First-principles data

Compound  Space group  System  Theory  Remark  Largest host-atom relaxation distance [Å]
Mg3Si2  P4/mbm  neutral Mg interstitial, 40-atom cell  r2SCAN  -  0.747
Mn3Ir4Ga intermetallic  Pmmm, no. 47  neutral He at an interstitial site (He_{i}), calculated in a cell of 32 atoms  PBEsol  doubtful  0.256